Computed values

formula; symmetry; system; method; net moment [μB/atom]
Mn4Ru8SbAs3; Pm-3m; -2.25% uniaxial strain along [001]; BEEF-vdW; 1.0